First-principles data

| Formula | Space group | System | Functional | Effective mass of electrons [m_0] |
|---|---|---|---|---|
| BaLa2O4 | Fd-3m | - | r2SCAN | 0.52 |
| BaP2O4H4 | Ccce | +1% uniaxial strain along [001] | rev-vdW-DF2 | 0.74 |